compound & symmetry & system & functional & ballistic conductance per area (across the (111) plane) [×10¹⁵ S/m²] \\
\hline
Nb$_5$Ga$_{13}$ & Cmmm & r2SCAN structure, axes c < a < b & LAK & 0.293 \\